trigonal Hf3SSe3Te2 in P3m1, no. 156 | r²SCAN+SOC | density of states N(E) averaged over approximately EF ± 0.2 eV: 0.180 states/eV per atom
cubic Laves phase TiCo2, +1.8% shear deformation between [001] and [110] | LDA | density of states N(E) averaged over approximately EF ± 0.2 eV: 1.395 states/eV per atom
VMoN2 in Pnnm, on the lattice of NbMoN2 | r2SCAN | density of states N(E) averaged over approximately EF ± 0.2 eV: 0.564 states/eV per atom
rhombohedral BaPtCuZn in R3m, no. 160 | r2SCAN | density of states N(E) averaged over approximately EF ± 0.2 eV: 0.405 states/eV per atom | direction-averaged Drude plasma frequency: 4.104 eV | intraband plasma energy for polarisation parallel to the basal plane: 4.756 eV | intraband plasma energy for polarisation parallel to the c axis: 2.300 eV | orientationally averaged ρλ figure of merit: 20.24 10⁻¹⁶ Ω m² | basal-plane ρλ: 16.25 10⁻¹⁶ Ω m²
orthorhombic La2PtCu in Amm2, no. 38, biaxial ε∥ = -2.4%, (100) plane | LDA | density of states N(E) averaged over approximately EF ± 0.2 eV: 0.922 states/eV per atom | mean magnitude of the group velocity on the Fermi surface: 3.775 10⁵ m/s
tetragonal PdNiGe in P4/nmm, no. 129, uniaxial ε_[001] = +1%, ε⊥ = 0 | HSE06 | density of states N(E) averaged over approximately EF ± 0.2 eV: 0.134 states/eV per atom | E_strained − E_unstrained: 1.249 meV atom⁻¹ | uniaxial stress (tension positive): 2.957 GPa
orthorhombic La2GeSi in Pmc2_1, no. 26 | HSEsol+SOC | density of states N(E) averaged over approximately EF ± 0.2 eV: 0.697 states/eV per atom
tetragonal SrMgPdSi2 in I-4m2, no. 119 | PBEsol | density of states N(E) averaged over approximately EF ± 0.2 eV: 0.315 states/eV per atom | Hill shear modulus: 50.09 GPa | E_Hill: 124.8 GPa | C11: 130.9 GPa | C12: 47.02 GPa | C13: 57.02 GPa
tetragonal ZrCdGa2 in P4/mmm, no. 123 | MS2 | density of states N(E) averaged over approximately EF ± 0.2 eV: 0.300 states/eV per atom | mean magnitude of the group velocity on the Fermi surface: 7.725 10⁵ m/s
trigonal HfZrS3Te in P3m1, no. 156 | OFR2 | density of states N(E) averaged over approximately EF ± 0.2 eV: 0.210 states/eV per atom
cubic HfNi3 in Pm-3m, no. 221 | HSE06 | density of states N(E) averaged over approximately EF ± 0.2 eV: 0.157 states/eV per atom | mean magnitude of the group velocity on the Fermi surface: 3.360 10⁵ m/s | Hill shear modulus: 90.53 GPa | E_Hill: 234.8 GPa | C11: 304.5 GPa | C12: 136.6 GPa
tetragonal PdAu2In in P4/mmm, no. 123 | MGGAC | density of states N(E) averaged over approximately EF ± 0.2 eV: 0.379 states/eV per atom | mean magnitude of the group velocity on the Fermi surface: 7.982 10⁵ m/s